Computed values

Ga<sub>2</sub>PSb in No. 156, (11-20) slab, 6.1 Å thick film / r²SCAN / γ<sub>surf</sub>: 0.53 J/m²
TaVWSi6 in Fmm2, (110) surface, 7.9 Å film / GGA-PBEsol / γ<sub>surf</sub>: 2.67 J/m²
Ti6WIr5 in Cmmm, (010) surface, 12.9 Å film / r²SCAN / γ<sub>surf</sub>: 2.07 J/m²
Y<sub>3</sub>NbRu<sub>4</sub> in No. 123, (110) slab, 4.6 Å thick film / HISS (remark: doubtful: it includes the strain energy of another functional's geometry) / γ<sub>surf</sub>: 1.72 J/m²
OsTe2 in Pnnm, (100) surface, 15.8 Å film / MS-PBEl (remark: doubtful: it includes the strain energy of another functional's geometry) / γ<sub>surf</sub>: 1.67 J/m²
K<sub>2</sub>HgGeSe<sub>4</sub> in No. 121, (100) slab, 15.9 Å thick film / r2SCAN+SOC (remark: doubtful: it includes the strain energy of another functional's geometry) / γ<sub>surf</sub>: 0.23 J/m²
TiW3 in Fm-3m, (110) surface, 11.1 Å film / DFT-LDA (remark: doubtful: it includes the strain energy of another functional's geometry) / γ<sub>surf</sub>: 3.22 J/m²
MnRu<sub>5</sub>Ga<sub>4</sub> in No. 123, (101) slab, 11.7 Å thick film / r2SCAN+rVV10 (remark: doubtful: it includes the strain energy of another functional's geometry) / γ<sub>surf</sub>: 2.80 J/m²
PtPd4Cu4 in I4/mmm, (001) surface, 7.4 Å film / EAM (force field) / γ<sub>surf</sub>: 1.74 J/m²
AgZnVO<sub>4</sub> in No. 82, (100) slab, 12.6 Å thick film / DFT-LDA (remark: doubtful: it includes the strain energy of another functional's geometry) / γ<sub>surf</sub>: 0.55 J/m²
NbRuP in No. 62, (001) slab, 14.3 Å thick film / r2SCAN+D3(BJ)-ATM / γ<sub>surf</sub>: 3.04 J/m²
Li<sub>2</sub>TlCl<sub>3</sub> in No. 71, (010) slab, 12.8 Å thick film / GGA-PBEsol / γ<sub>surf</sub>: 0.15 J/m²